Calculated properties

With r2SCAN meta-GGA, we obtain for Mo on Cd2SeTe(110) an interface energy per unit area of 1.27 J/m^2.
Calculations on the B(11-20)/ScF3(110) interface with r2SCAN+rVV10 yield a separation work of 1.20 J/m^2, a shortest interfacial contact distance of 1.46 angstrom and an interfacial dipole of -1.57 eV.
Calculations on AlGaAs2(110) contacted by TaN with r2SCAN with HSE06 band edges (remark: this method failed a lab check: a barrier's change between two contacts on one III–V crystal; this method failed a lab check: a barrier's change between two nitrides or other such compounds on Si or Ge) yield an electron injection barrier of 0.51 eV and a hole injection barrier of 1.23 eV.
With r2SCAN+rVV10 with HSE06 band edges, we obtain for the Au(100)/ZrS2 monolayer contact (remark: this method failed a lab check: a barrier's change between two contacts, against spectra) an electron injection barrier of 0.357 eV and a hole injection barrier of 1.629 eV.
Calculations on the Zr3Te(110)/SrF2(110) interface with r2SCAN+rVV10 (remark: this method failed a lab check: work of separation) yield a separation work of 1.07 J/m^2.
Calculations on a Sr/amorphous HfO2 gate stack with r2SCAN with HSE06 band edges (remark: a learned potential made the glass; doubtful) yield a hole injection barrier of 4.67 eV.
With HSE06 hybrid DFT, we obtain for Si(001)/CoSi(001) heterointerface with As atoms occupying Si sites (areal density 1.35 × 10¹⁴ cm⁻²) (remark: a nearly equal site gives another shift; the contact is strongly strained; the reference site may not be converged; an idealized interface; the same calculation in r2SCAN failed its lab check) a segregation energy from bulk Si of -0.91 eV, an E(solute at interface) − E(solute in bulk CoSi) of -1.90 eV and a ΔE for impurity transfer (bulk Si → bulk CoSi) of 0.99 eV.
With r2SCAN+rVV10, we obtain for the AgMg(110)/TaSi2(0001) interface an ideal work of separation (W_sep) of 2.33 J/m^2, a work of adhesion (limited to the metal's work of cohesion) of 2.18 J/m^2, an equilibrium contact angle of 0 degrees and a film–substrate separation of 2.25 angstrom.
With r2SCAN+rVV10 with HSE06 band edges, we obtain for LaSe(100) deposited on HfO2(001) (Pbca) (remark: this method failed a lab check: a barrier's change between two metals on one substrate) an electron injection barrier of 0.67 eV and a hole injection barrier of 5.34 eV.
With r2SCAN+rVV10, we obtain for the Nb5Si3(100)/Cs2HgO2(001) interface (remark: this method failed a lab check: work of separation) a separation work of 2.22 J/m^2.
Calculations on CdCN2(01-12) covered by AlGaN2(100) [wurtzite (11-20)] with r2SCAN+rVV10 with HSE06 band edges yield a valence band offset (AlGaN2 relative to CdCN2) of -0.31 eV and a conduction band offset (AlGaN2 relative to CdCN2) of 0.49 eV.
With r2SCAN+rVV10 with HSE06 band edges, we obtain for F-43m NbRuSb(110) on I4/mmm Ba2SnO4(001) a valence band offset (NbRuSb relative to Ba2SnO4) of 3.32 eV and a conduction band offset (NbRuSb relative to Ba2SnO4) of -0.11 eV.